Calculated properties

Task: estimate the MACE-MPA-0 (machine-learned potential) result for orthorhombic MgCuO2 (Cmme, No. 67).
Answer: energy difference ΔE with respect to the P21/m phase -43.53 meV/atom